Computed values

Compound, Space group, Functional, V/N [Å³ per atom]
NaLaSn2O6, No. 123, DFT (PBEsol), 13